monoclinic HfO₂ in #14, (C_O + La_Hf) complex, charge +2, spin 1/2, on the O site with 3 Hf at a mean 2.08 Å, about C1 symmetry, nucleus: Hf with 7 O at 2.04 to 2.26 Å and 1 C at 2.47 Å, 2.47 Å from the atom with the most spin | HSE06 (remark: the isotropic part lacks core polarization) | ¹⁷⁷Hf Fermi contact hyperfine interaction -10.4 MHz | ¹⁷⁷Hf anisotropic hyperfine parameter b (A∥ = a + 2b) 1.72 MHz